First-principles data

Q: What does r²SCAN give for a neutral platinum antisite on the silver site in Ag2 La3 Pt7 in C2/m (supercell size: 36 atoms, reference: pure elements)?
A: The formation energy is -1.19 eV.

Q: What does r²SCAN+D3(BJ) give for a neutral oxygen monovacancy (site 1 of 4) in I1 O2 in P2_1/c (supercell size: 24 atoms, chemical potential limit: O-rich)?
A: The formation energy is 1.51 eV.

Task: estimate the HSE result for a neutral titanium monovacancy (site 2 of 2) in N2 Ti1 W1 in P3m1 (supercell size: 32 atoms, reference: pure elements) (remark: doubtful: it includes the strain energy of another functional's geometry).
Answer: formation energy 2.65 eV

Task: estimate the r²SCAN result for a neutral iridium antisite on the titanium site in Ir1 Ti2 in I4/mmm (supercell size: 27 atoms, chemical potential limit: Ir-rich).
Answer: formation energy -0.79 eV